Compound	System	Theory	Remark	Activation barrier from the separately adsorbed reactants [eV]
MoI4* + Si* → MoI3* + SiI* on Mo(110) predosed to 10.7 Si per nm²	1.12 nm² cell	r2SCAN+rVV10//rev-vdW-DF2	the same calculation in rev-vdW-DF2 missed its lab check on clean surfaces' barriers; an adsorbed state may be short-lived; a lower path, on which other bonds change too, may exist	0.58